Simulation summary

* monoclinic CaMg5Se6 (C2/m, #12), -0.8% biaxial strain in the (100) plane: DFT (PBEsol) hole mass (harmonic mean over directions) 0.367 m_e, energy relative to the unstrained cell 1.122 meV/atom, mean in-plane stress, positive in tension -1.041 GPa
* tetragonal ZrSnSi2O8 (I-4, #82): DFT (LDA) (remark: doubtful) hole mass (harmonic mean over directions) 1.576 m_e
* rhombohedral Pb3Hg4Se2Te5 (R3m, #160): DFT (r2SCAN) hole mass (harmonic mean over directions) 0.144 m_e
* monoclinic SrCaBi4O8 (Cm, #8): DFT (r2SCAN) (remark: doubtful) hole mass (harmonic mean over directions) 1.835 m_e
* monoclinic Pb2H7NS (Cc, #9): rVV10 hole mass (harmonic mean over directions) 0.894 m_e
* trigonal Ba3As2S8 (P-3m1, #164), -0.75% biaxial strain in the (0001) plane: DFT (r2SCAN) hole mass (harmonic mean over directions) 0.746 m_e, median energy of the optical transitions 6.503 eV, energy relative to the unstrained cell 0.896 meV/atom, mean in-plane stress, positive in tension -0.625 GPa
* monoclinic C26H8F4N4S2 (P21/c, #14), at 1.5 GPa: r2SCAN+D3(BJ) hole mass (harmonic mean over directions) 2.477 m_e
* Cd6STe5 (P3m1): DFT (LDA) (remark: doubtful: the gap is so narrow that the bands may be inverted) hole mass (harmonic mean over directions) 0.128 m_e
* trigonal BAl2N2As (P3m1, #156): DFT (PBEsol) hole mass (harmonic mean over directions) 0.325 m_e, median energy of the optical transitions 6.401 eV
* Ag3HfF7 (Cm), -1.2% uniaxial strain along [100]: DFT (r2SCAN) (remark: doubtful) hole mass (harmonic mean over directions) 8.311 m_e
* tetragonal Sc2S2Te (I4/mmm, #139): DFT (PBEsol) (remark: doubtful: the gap is so narrow that the bands may be inverted) hole mass (harmonic mean over directions) 0.340 m_e
* Cl (I-43m): rev-vdW-DF2 hole mass (harmonic mean over directions) 2.137 m_e
* rhombohedral Cu3AuS2 (R32, #155): DFT (PBEsol) hole mass (harmonic mean over directions) 1.200 m_e, shear modulus (Hill average) 8.50 GPa, Young's modulus (Hill average) 24.53 GPa, elastic constant C11 122.5 GPa, elastic constant C12 92.33 GPa
* MoSSe (Pm): rev-vdW-DF2 hole mass (harmonic mean over directions) 0.886 m_e
* C16H8N2 (P-1), at 4 GPa: DFT (LDA) hole mass (harmonic mean over directions) 1.879 m_e
* tetragonal MgCd2ZnTe4 (P-42m, #111): DFT (r2SCAN) hole mass (harmonic mean over directions) 0.292 m_e, shear modulus (Hill average) 16.30 GPa, Young's modulus (Hill average) 43.30 GPa, elastic constant C11 56.20 GPa, elastic constant C12 35.29 GPa
* Mg2CdGeO4 (Cm): DFT (PBEsol) (remark: doubtful: the gap is so narrow that the bands may be inverted) hole mass (harmonic mean over directions) 1.721 m_e
* monoclinic F (C2/m, #12): rVV10 (remark: doubtful) hole mass (harmonic mean over directions) 2.943 m_e
* Ti3S5Te (P31m), on the lattice of Hf3S5Te: r2SCAN+D3(BJ) hole mass (harmonic mean over directions) 0.814 m_e, shear modulus (Hill average) 16.06 GPa, Young's modulus (Hill average) 34.59 GPa, elastic constant C11 84.48 GPa, elastic constant C12 6.61 GPa
* monoclinic Sn2HfBr8 (C2/m, #12): vdW-DF2 (remark: doubtful) hole mass (harmonic mean over directions) 1.305 m_e
* WMo2S6, 2D form, +1.5% biaxial strain in its plane: GFN1-xTB (tight binding) hole mass (harmonic mean over directions) 1.146 m_e, energy relative to the unstrained cell 4.877 meV/atom, mean in-plane stress, positive in tension 1.662 N/m
* tetragonal BaYSe2F (P4/mmm, #123): GLLB-SC hole mass (harmonic mean over directions) 0.523 m_e
* trigonal NaFeAlH6 (P312, #149), +0.75% biaxial strain in the (0001) plane: DFT (PBEsol) (remark: doubtful) hole mass (harmonic mean over directions) 7.352 m_e
* ZnBi2O6 (Pnnm): DFT (PBEsol) (remark: doubtful: the gap is so narrow that the bands may be inverted) hole mass (harmonic mean over directions) 3.286 m_e